the aqueous cleavage of the Si-Si bond of SiF3-Si(SiH3)(GeH3)2 (a cluster model of SiGe) by HF2⁻, 3 further explicit waters, etchant at 1 mol/L, associative path by B3LYP-D4/C-PCM (remark: this method missed its lab check; a lower path may exist) -> Gibbs energy rise at 25 °C (between the two points that set ωB97M-V's barrier) 55.8 kJ/mol
CuAu-I ordered InGaAs2 [P-4m2], C on As's site next to Te on As's site, In and Ga in alternate (001) planes (the real alloy is mostly random), charge 0, Cs symmetry, local vibrational mode: the 2nd highest of 3, mainly a stretch of Ga-C by DFT (r2SCAN) -> isotope shift of the harmonic wavenumber (¹³C in place of ¹²C at the defect's C) -20.0 cm-1